1. ScCr2B6 in Immm: r2SCAN occupation n_3d per Sc atom 1.7, band center ε_3d − EF of occupied Sc states -2.97 eV, occupation n_3d per Cr atom 5.1, band center ε_3d − EF of occupied Cr states -3.04 eV, occupation n_2p per B atom 2.5, band center ε_2p − EF of occupied B states -5.28 eV
2. Cd₂MnTe₃ in P3m1: HSE06 computed direct gap Eg^dir 2.01 eV, computed electronic band gap Eg with SOC included 1.82 eV
3. RbKAuAs in Ama2: r2SCAN+rVV10 occupation n_4s per As atom 1.8, arsenic 4s band centre (filled states only, valence band top at zero) -9.94 eV, occupation n_4p per As atom 4.4, arsenic 4p band centre (filled states only, valence band top at zero) -1.60 eV
4. Na₄Mg₃H₁₀ in I4/mmm: r2SCAN mh* (ab plane) 0.80 m_e, hole effective mass along the c axis 3.2 m_e
5. MoNiB in P2₁/m: r2SCAN interband imaginary permittivity ε″ at 0.5 eV 79, interband imaginary permittivity ε″ at 0.75 eV 52, interband imaginary permittivity ε″ at 1 eV 40, interband imaginary permittivity ε″ at 1.25 eV 35, interband imaginary permittivity ε″ at 1.5 eV 33, interband imaginary permittivity ε″ at 2 eV 31
6. MgAu₂F₈ in P2₁/c: r2SCAN occupation n_5d per Au atom 8.6, gold 5d band centre (filled states only, valence band top at zero) -2.63 eV, occupation n_2p per F atom 5.6, fluorine 2p band centre (filled states only, valence band top at zero) -2.94 eV
7. MgZnGa in Amm2: r2SCAN distance between the nearest zinc and gallium atoms 2.57 Å, distance between the nearest magnesium and gallium atoms 2.83 Å
8. Fe₂Co₃ in I4/mmm: r2SCAN spontaneous magnetization 2.34 T, electron spin polarisation at εF -38 %